DFT results

Calculations on Lu8Bi7O28(AsO4) (space group C2) with r2SCANh yield a volumetric mass density of 9.64 g/cm³ and an energy relative to the most stable decomposition products of 15 meV per atom.
With r2SCAN+U, we obtain for orthorhombic Tl2Mn3F8 (space group No. 65) a volumetric mass density of 6.19 g/cm³ and an energy relative to the most stable decomposition products of 21 meV per atom.
With r2SCAN, we obtain for triclinic BaCa7Nb8O24(O2)4 (space group No. 1) a volumetric mass density of 4.00 g/cm³, an energy relative to the most stable decomposition products of 81 meV per atom and an E_coh of 6.17 eV per atom.
Calculations on Au6CdZn3 (space group P21/m) with r2SCAN yield a volumetric mass density of 14.87 g/cm³, an energy relative to the most stable decomposition products of 8 meV per atom, an E_coh of 2.80 eV per atom and a N(EF) of 0.25 per eV per atom.
Calculations on monoclinic CrTe5 (space group No. 10) with r2SCAN+rVV10 yield a volumetric mass density of 6.51 g/cm³, an energy relative to the most stable decomposition products of 49 meV per atom, an E_coh of 2.83 eV per atom and a N(EF) of 0.22 per eV per atom.
With r2SCAN, we obtain for tetragonal Fe3GaAl2 (space group No. 123) a volumetric mass density of 6.29 g/cm³, an energy relative to the most stable decomposition products of 7 meV per atom, an E_coh of 4.21 eV per atom and a N(EF) of 0.20 per eV per atom.
Calculations on orthorhombic Hf24Ta24N24Cl (space group No. 42) (no spin) with r2SCAN yield a volumetric mass density of 14.55 g/cm³, an E_coh of 7.46 eV per atom and a N(EF) of 0.45 per eV per atom.
With LDA, we obtain for rhombohedral Ca2Zn12Al5 (space group No. 166) a volumetric mass density of 5.62 g/cm³, an energy relative to the most stable decomposition products of 28 meV per atom and a N(EF) of 0.25 per eV per atom.
With r2SCAN+rVV10, we obtain for monoclinic Cs3(SeH)Se (space group No. 14) a volumetric mass density of 3.97 g/cm³, an energy relative to the most stable decomposition products of 48 meV per atom and an E_coh of 2.74 eV per atom.
Calculations on monoclinic Hf24Mo8C32N (space group No. 8) (no spin) with r2SCAN yield a volumetric mass density of 11.70 g/cm³, an E_coh of 7.63 eV per atom and a N(EF) of 0.174 per eV per atom.
With r2SCAN, we obtain for AlSb (space group F-43m) a volumetric mass density of 4.19 g/cm³, an energy relative to the most stable decomposition products of -270 meV per atom and an E_coh of 3.34 eV per atom. Experimentally, it has a density of 4.26 g/cm³ (300 K) and a cohesive energy of 160 kcal/mol (ZnS type, atomization enthalpy at 298 K, thermochemical cycle).
With r2SCAN+rVV10, we obtain for cubic K2Sn2O3 a volumetric mass density of 4.26 g/cm³, an energy relative to the most stable decomposition products of -50 meV per atom and an E_coh of 4.11 eV per atom. When K2Sn2O3 (rhombohedral, R-3m) is measured, the density is 3.98 g/cm³.
Calculations on Pb2TeSe (space group R-3m) with r2SCAN yield a volumetric mass density of 8.04 g/cm³, an energy relative to the most stable decomposition products of 8 meV per atom and an E_coh of 3.19 eV per atom.
Calculations on tetragonal Y2Sc2Tl2O (space group No. 139) with r2SCAN+rVV10 yield a volumetric mass density of 7.47 g/cm³, an energy relative to the most stable decomposition products of -52 meV per atom, an E_coh of 4.88 eV per atom and a N(EF) of 0.16 per eV per atom.
Calculations on orthorhombic Cu16Cd7CrSn8Te16S16 (space group No. 42) with r2SCAN+rVV10 yield a volumetric mass density of 5.58 g/cm³, an energy relative to the most stable decomposition products of 80 meV per atom and an E_coh of 3.40 eV per atom.
Calculations on monoclinic Nb10C7 (space group No. 12) with r2SCAN yield a volumetric mass density of 7.60 g/cm³, an energy relative to the most stable decomposition products of 48 meV per atom, an E_coh of 7.53 eV per atom and a N(EF) of 0.34 per eV per atom.